Calculated properties

GGA-PBEsol predicts that Ni4Cu3 [I4/mmm, No. 139] (remark: without LO-TO splitting) has a highest zone-center phonon of 291 cm⁻¹.